Simulation summary

The band of the symmetric C-H stretch of CH2 bonded to C and N (one mode per cell) at the reacting site after the step O-H* + (O)2Hf(NEtMe)2* → (O)3Hf(NEtMe)* + HNEtMe (earlier: Hf(NEtMe)4 binds at O-H and loses NEtMe as HNEtMe, then the grafted group loses NEtMe as HNEtMe to another O-H) on amorphous SiO2 with a surface OH density of 4.1 nm⁻² (cell area 1.5 nm²) was studied in r2SCAN+rVV10 (remark: such values missed their lab check in r2SCAN+rVV10; one small patch, and a learned potential made the glass; the product may have lower forms), where its harmonic wavenumber equals 2968 cm-1, its anharmonic wavenumber (Morse estimate) equals 2832 cm-1 and its harmonic wavenumber with D in place of H equals 2162 cm-1.